DFT results

The reaction Hf(OiPr)4 → C12H27HfO4* + H* (by C-H scission; Hf(OiPr)4 = tetraisopropoxohafnium) on bare copper(111) (simulation cell cross-section 1.48 nm²) was studied in r2SCAN+rVV10, where its zero-point correction to the transition-state energy (relative to the separated reactants) equals -0.23 eV.
The reaction NH2* + OctPO3H2 → C8H18O3P* + NH3 (OctPO3H2 = octylphosphonic acid) on a-Si3N4 with 4.3 NH2/nm² and 4.3 NH/nm² (simulation cell cross-section 2.33 nm²) was studied in r2SCAN+rVV10 (remark: one patch of a glass that a learned potential made; the slab has a lower form), where its zero-point correction to the transition-state energy (relative to the separated reactants) equals 0.15 eV.